Simulation summary

Ca2Cu2I (R-3m) by DFT (PBEsol) -> resistivity at 300 K of a square wire 8 nm wide 26.9 μΩ cm
trigonal Ca2Si (P-3m1) by HSE06+D3 -> net moment 0.00 μB/atom